Calculated properties

At the HSE06 level, monoclinic OsBr6Cl2 (P21/c) shows a computed least direct gap of 1.35 eV.
At the HSE06 level, triclinic Co3NbO8 (cobalt niobium oxide) (P1) shows a computed least direct gap of 2.29 eV.
According to HSE06, Mg2TaVO6 (R3) has a computed least direct gap of 3.20 eV and a computed band gap with spin-orbit coupling of 3.12 eV.
At the HSE06 level, Sr3ZrF10 (Cmcm) shows a computed least direct gap of 8.22 eV and a computed band gap with spin-orbit coupling of 8.22 eV.
According to r2SCAN, trigonal CsRb3Zn2H8 (cesium rubidium zinc hydride) (P-3m1) has a computed least direct gap of 3.35 eV.
At the GW (G0W0@r2SCAN) level, Sr3Sc(BO3)3 (R-3) shows a computed least direct gap of 8.23 eV, a quasiparticle weight at valence top of 0.79, a quasiparticle weight at conduction bottom of 0.81, a computed band gap with spin-orbit coupling of 8.17 eV and a computed least direct gap with spin-orbit coupling of 8.23 eV.
At the r2SCAN+U level, TlFe(SeO4)2 (R-3) shows a computed least direct gap of 2.47 eV and a computed band gap with spin-orbit coupling of 2.46 eV.
At the HSE06 level, tetragonal Cs3Na2I3Cl2 (I4/mmm) shows a computed least direct gap of 4.75 eV, a computed band gap with spin-orbit coupling of 4.40 eV and a computed least direct gap with spin-orbit coupling of 4.40 eV.
At the HSE06 level, NbTeO5 (P1) shows a computed least direct gap of 3.35 eV, a computed band gap with spin-orbit coupling of 3.30 eV and a computed least direct gap with spin-orbit coupling of 3.30 eV.
According to HSE06, monoclinic Sr5Fe3F19 (strontium iron fluoride) (Cc) has a computed least direct gap of 4.88 eV.
At the HSE06 level, rhombohedral AgBi2US6 (silver bismuth uranium sulfide) (R3) shows a computed least direct gap of 2.31 eV.
At the r2SCAN level, monoclinic AcCuIO6 (C2) shows a computed least direct gap of 1.04 eV and a computed band gap with spin-orbit coupling of 0.92 eV.
According to HSE06, monoclinic Cs3RhBr6 (cesium rhodium bromide) (C2/m) has a computed least direct gap of 3.19 eV and a computed band gap with spin-orbit coupling of 3.08 eV.
At the HSE06 level, CoMnO3 (R-3) shows a computed least direct gap of 2.35 eV.
At the HSE06 level, orthorhombic Sm7VO4Se8 (Pbam) (remark: 4f levels left out) shows a computed least direct gap of 2.30 eV.
At the HSE06 level, monoclinic InSn(BF4)F2 (C2) shows a computed least direct gap of 4.34 eV, a computed band gap with spin-orbit coupling of 3.70 eV and a computed least direct gap with spin-orbit coupling of 4.30 eV.